Computed values

1. anatase TiO2 (space group I41/amd), vanadium (V, which isn't a vacancy) on Ti's site, charge +2, spin 1/2, about C1 symmetry, nucleus: O with 2 Ti at 2.07 to 2.23 Å and 1 V at 2.09 Å, with the most spin: DD-PBE0 on HSE06 geometries (remark: a lower, rearranged state exists) isotropic ¹⁷O hyperfine constant A_iso -43.4 MHz, ¹⁷O dipolar hyperfine coupling T (A∥ = a_iso + 2T) -125 MHz, ¹⁷O quadrupole coupling constant -13.4 MHz, net unpaired spin inside the atomic Voronoi polyhedron 0.853 electrons
2. the reaction CH3C(CH2)CH2* → tmm* + H* on Al-terminated Ni2Al3(10-11), tmm: trimethylenemethane: rev-vdW-DF2 (remark: this method missed its lab check) activation energy from the adsorbed reactant 0.91 eV
3. GaN, point defect Er(Ga), neutral: HSE06 (partly with r²SCAN force constants) + T-matrix (remark: not checked against measurements; from a small supercell, whose images affect the defect strongly) lowest resonance frequency of phonon scattering from scattering phase shifts, sharp and broad resonances alike 2.7 THz
4. (2×2)-O/Ru(0001) (0.25 ML, hcp hollow), surface Ru atom (bonded to 9 Ru, and to F of the adsorbate; 1.2 Å below the adsorbate-free surface's top heavy atom) beside intact adsorbed CH2F2, coverage 0.99 per nm²: RPBE ΔSCF on r²SCAN+rVV10 geometries (remark: its lab check passed, but had no case like this) binding energy of the Ru 3d5/2 photoemission line (zero at the Fermi level, calibrated using one measured line) 279.60 eV, ΔEB(Ru 3d5/2) relative to the substrate line -0.39 eV
5. IrCl(CO)3 + SiF2 → Ir(SiClF2)(CO)3 (insertion, gas phase): CCSD(T)//ωB97X-D3(BJ) (remark: the same calculation in ωB97M-V missed its lab check on transition metals' reaction enthalpies) heat of reaction ΔH at 298 K -213.0 kJ mol⁻¹
6. complex of one oxygen vacancy and 2 hydrogen atoms near the a-HfO2/a-SiO2 interface, 1.5 Å into the amorphous SiO2 from interface 1: HSE (remark: one site in one model; includes a wider rearrangement of the stack; not checked against measurements) BE (positive if bound) vs. 2 separate interstitial H 4.0 Å into a-SiO2, EF set at the a-HfO2 CBM -0.43 eV
7. bixbyite In2O3, N(O)–Ge(In) pair, in its lowest form at each charge: r²SCAN (remark: its two charges lie on unlike sites or axes; not checked against measurements) charge-state transition level (0/+3) referenced to the VBM 0.75 eV, pressure dependence of the (+3/0) level above EV, d(ET − EV)/dP -28 meV/GPa, pressure coefficient of EC − ε(+3/0) 61 meV/GPa
8. hydroxylated (101) face of α-cristobalite SiO2 with 4.9 OH nm⁻² present as single silanols, band of the bend of OH bonded to Si (2 modes per cell) at the reacting site before the step Y-O-H* + HfCl4 → Y-O-HfCl3* + HCl (earlier: YCp3 binds at O-H and loses Cp as CpH, then H2O replaces the grafted group's Cp with OH, releasing CpH (twice)), 1.6 nm² cell: GGA-PBEsol (remark: not checked against measurements; one OH had gained or lost an atom beforehand, which the equation doesn't show) absolute IR intensity A per cell (E-field perpendicular to the surface) 20 km/mol
9. non-crystalline InGaZnO4 bearing 6.9 surface OH groups per nm², reaction O-SiH(NMe2)2* + H2O → O-SiH(NMe2)(OH)* + HNMe2 (co-reactant's ligand exchange; following O-H* + SiH(NMe2)3 → O-SiH(NMe2)2* + HNMe2; the grafted Si is bonded to one O of the surface), 1.16 nm² cell: HSE06-D3(BJ)//r²SCAN+rVV10 (remark: not checked against measurements; one patch of a glass that a learned potential made) adsorption energy E_ads of the reactant (negative = exothermic) -0.74 eV, final-state energy with the by-product desorbed, referenced to the isolated reactants -0.38 eV, ΔE_rxn (separated reactants → separated products, best site found) -0.48 eV, reaction energy from isolated reactants to adsorbed products (before desorption) -1.46 eV, desorption energy of the gaseous byproduct 1.08 eV
10. AuAl2 (space group Fm-3m): PBEsol on rescaled r²SCAN geometries (remark: not checked against measurements) bulk Sharvin conductance per unit area in the [1-21] direction at 300 K 0.746 ×10¹⁵ S/m²
11. 4H-SiC(11-20) with 1.9 I per nm² adsorbed onto the initially bare surface, reaction I(g) → I(surface), 1.07 nm² cell: RPBE//r²SCAN+rVV10 (remark: r2SCAN+rVV10 missed its lab check on metals) coverage-averaged reaction energy, 0 → this coverage -1.97 eV
12. hexagonal La2O3, point defect Rh(La): DD-RSH-CAM (remark: this charge state isn't settled) shortest Rh–O separation, defect charge +4 1.90 Å, displacement of Rh from the lattice site in charge state +4 0.45 Å
13. monoclinic HfO2 (space group P21/c), S(O)–Al(Hf) pair, charge +3, at a 3-fold site of O, C1 symmetry, local vibrational mode: the 2nd highest of 2, mainly a stretch of O-S: r²SCAN (remark: may lie within the host's longitudinal optical band) fraction of the mode's kinetic energy on one O atom 1.60 Å from the defect S atom 0.62, fraction of the mode's kinetic energy localized on the defect's S atom 0.26
14. shorted capacitor of tetragonal (P42/nmc) ZrO2 (100) between O-ended RuO2(100) electrodes, 8 cation planes thick, clamped to the polar phase's lattice, pseudocubic indices, fourfold axis in the plane along the polar phase's long axis, rutile RuO2 strained to fit the film, single domain, at the narrower of its two interfaces: r²SCAN+rVV10 (remark: not checked against measurements; an electrode reconstructed; an interface reacted; the film reconstructed here) interfacial O–Ru contact density (O in the film, Ru in the electrode) 8.8 per nm², shortest O(film)–Ru(electrode) distance 1.89 Å, average O–Ru contact length (O in the film, Ru in the electrode) 1.96 Å, interfacial Zr–O contact density (Zr in the film, O in the electrode) 11.3 per nm², shortest Zr(film)–O(electrode) distance 2.00 Å, average Zr–O contact length (Zr in the film, O in the electrode) 2.24 Å
15. alpha-Al2O3 (space group R-3c), Mg(Al)–C(Al) pair, charge +1, spin 1/2, about C1 symmetry, nucleus: O with 4 Al at 1.87 to 2.02 Å, 2.49 Å from the atom with the most spin: r²SCAN on HSE06 geometries ¹⁷O quadrupole coupling constant 0.77 MHz, net unpaired spin inside the atomic Voronoi polyhedron 0.128 electrons
16. reaction Ir(EtCp)(chd)* → Ir(chd)* + (EtCp)* on Ir(111) precovered with 3.7 NH per nm², 1.61 nm² cell, chd: 1,3-cyclohexadiene: rev-vdW-DF2 (remark: the layer has a lower arrangement that the search missed; the search may have missed a lower arrangement of the layer; DFT didn't follow the whole path; the saddle is mainly another motion than the bond's breaking) length of the breaking Ir-C bond in the transition state 2.13 Å, ν_imag of the transition state (magnitude, slab frozen) 48 cm⁻¹, net Bader charge of the adsorbate at the transition state -0.05 e, ΔE_ZPE‡ for the forward reaction -0.20 eV
17. a Si dangling bond (backed by two Si and one O) near the interface of Al2O3 on Si(001), 0.6 Å into the Si from interface 1, the upper (001) face of Si against Al2O3, total charge 0, reaction: Si• + H2 → Si-H + H: LC-ωPBE (remark: one path at one site in one model; may include a change elsewhere in the stack; the same calculation in HSE06 missed its lab check) reaction energy ΔEr with non-interacting reactants and non-interacting products 0.96 eV
18. ZrSiO4 (space group I41/amd), La(Zr)–F(O) pair, charge +1, spin 1/2, about C1 symmetry, nucleus: Zr with 8 O at 2.05 to 2.31 Å, 2.11 Å from the atom with the most spin: HSE (remark: the defect's images may have set the spin's place; the isotropic part lacks core polarization) Zr-91 spin-dipolar hyperfine constant A_dip (A∥ = A_iso + 2A_dip) 0.47 MHz
19. gallium zinc oxide (amorphous, 5 Ga per 1 Zn), O atom (bonded to 4 Ga at 1.88 to 2.21 Å), defect-free, quenched sample 5: HSE06 on r²SCAN geometries (remark: such values missed their lab check; a learned potential made the glass) ¹⁷O C_Q 2.89 MHz
20. reaction H2* → 2 H* on Al-terminated RuAl(100) precovered with 7.4 CH3 per nm², 1.07 nm² cell: r²SCAN+rVV10//rev-vdW-DF2 (remark: not checked against measurements; a stray imaginary mode, so a lower structure may lie near) reaction energy with each species adsorbed separately -1.02 eV
21. MgCl2(10-14), ligand transfer Cl* + BBr3 → Br* + BClBr2, which hands Br to a top Mg atom (originally bonded to 5 Cl), 1.56 nm² cell: r²SCAN+rVV10 (remark: this method missed its lab check on barriers; a lower path may exist; the saddle may be that of another motion) Ea from the adsorbed state 1.34 eV, energy of the transition state relative to the isolated reactants 0.67 eV, reverse barrier from an intermediate 1.26 eV, overall barrier including desorption (largest rise from any state to a later one) 1.34 eV
22. host nitrogen atom close to the Si4O5N2/Si(001) interface, 0.1 Å into the amorphous Si4O5N2 from interface 2, total charge +1, reaction: H in a bond of the channel → H on the interface's N: r²SCAN (remark: one path at one site in one model; not checked against measurements) reverse barrier 1.83 eV
23. amorphous In-Zn oxide (In:Zn = 5:1), O atom (bonded to 4 In at 2.13 to 2.40 Å) (the higher in coupling of 2 such), defect-free, quenched sample 5: HSE06 on r²SCAN geometries (remark: such values missed their lab check; a learned potential made the glass) ¹⁷O C_Q 3.87 MHz
24. decomposition of SiHCl3* into SiHCl2* and Cl* over Si-terminated C54 TiSi2(111) with N(CH3)2 preadsorbed at 3.7 × 10¹⁴ cm⁻², 1.36 nm² cell: optB88-vdW//rev-vdW-DF2 (remark: the same calculation in rev-vdW-DF2 missed its lab check on clean surfaces' barriers; the barrier may be too high, as the path starts above the reactants' lowest state; the surface itself rearranges; only an estimate, as no saddle converged; it binds differently on the clean surface) change in transition-state energy from the clean surface, with both energies relative to the gas 0.39 eV
25. amorphous In-Ga-Zn oxide (In:Ga:Zn = 3:2:1), Ga atom (neighbours O at 1.82, 1.88 and 1.94 Å; H at 1.52 Å; nearest metal Zn at 2.77 Å; 1.52 Å from the defect) at an O vacancy holding one H (charge -1; as H on metal; the missing O was bonded to 1 In, 1 Ga and 1 Zn; nearest metals In at 1.7 Å, Ga at 1.8 Å, Ga at 2.7 Å, Ga at 3.1 Å and In at 3.7 Å): r²SCAN (remark: such values missed their lab check; a learned potential made the glass; metals trap two of the electrons, and in HSE06 such forms are almost never as stable as charge +1; includes a lasting rearrangement of the glass) NQCC C_Q for Ga-71 -37.8 MHz, η (EFG) 0.75
26. V_N near the a-Al2O3/a-Si3N4 interface, 1.8 Å into the amorphous Si3N4 from interface 2, at a site bonded to 3 Si: HSE (remark: one site in one model) integrated spin density in charge state +2 1 μ_B, d_min(Si–Si) across the vacancy, q = +2 3.16 Å, largest atomic Hirshfeld spin population, on Si, charge state +2 0.45 μ_B
27. monoclinic ZrO2, point defect Au(Zr), net spin 1 μB at charge -4 and 0 μB at charge -5: HISS (remark: it has rearranged away from the named sites; one charge is never the lowest (negative U); an unsure charge correction; the host also self-traps holes; such values missed their lab check) spectral width of the emission at T = 0 K (h⁺ capture, initial q = -5) 0.46 eV
28. Ga7AlAs8 (space group F-43m), Pt on Ga's site, an ordered alloy, on the 4a site with 4 As neighbours at a mean 2.46 Å: HSE most positive stable charge 1 e
29. indium zinc oxide (amorphous, 1 In per 2 Zn), Zn atom (bonded to 4 O; 2.53 Å from the defect) at interstitial H (charge +1; as a hydroxyl; nearest metals Zn at 2.2 Å, Zn at 2.5 Å, In at 2.6 Å, In at 2.6 Å and In at 2.8 Å): HSE06 on r²SCAN geometries (remark: such values missed their lab check; a learned potential made the glass) ⁶⁷Zn quadrupolar coupling constant C_Q -21.2 MHz
30. AlN, point defect Ir(Al), charge +1, spin 1/2, about C1 symmetry, nucleus: Al with 4 N at 1.87 to 1.88 Å, 3.25 Å from the atom with the most spin: HSE net unpaired spin inside the atomic Voronoi polyhedron 0.016 electrons, s-orbital spin population in the atom's PAW sphere 0.002 electrons, l = 1 component of the spin population in the atom's PAW sphere 0.004 electrons, d-orbital spin population in the atom's PAW sphere 0.004 electrons
31. Mo3Si (space group Pm-3n), point defect Ni(Si), rich limits set by the pure elements or spontaneous vacancies, ignoring other compounds: r²SCAN (remark: not checked against measurements) solution energy of Ni under Mo-rich conditions, relative to bulk Ni -0.09 eV, solution energy of Ni under Si-rich conditions, relative to bulk Ni 1.24 eV
32. second TS in the oxidation of the Ge-Si linkage of the GeH(GeH3)2-SiH3 SiGe cluster by anionic HO2⁻ in aqueous solution, 3 further explicit waters, etchant at 1 mol/L, multistep oxidation; at this point: Ge-Si breaks: B3LYP-D4/C-PCM germanium–silicon separation along the bond to the leaving group 2.766 Å, absolute value of the imaginary frequency 62 cm⁻¹